Computed values

We ran HSE06 on the (11-20) surface of RbPbTlBr6 (P312) (3.8 Å film) and found that its electron affinity is 4.1 eV.
When a nanosheet of ordered GaSe0.5S0.5 is calculated with HSE06, the electron affinity is 3.4 eV.
When the CsAuC2 (110) surface (P4/mmm) (6.7 Å thin film) is calculated with PBEsol, the electron affinity is 2.6 eV.
We ran TPSS on the CrAsTe (100) surface (Pca2_1) (12.6 Å thin film) and found that its electron affinity is 4.6 eV.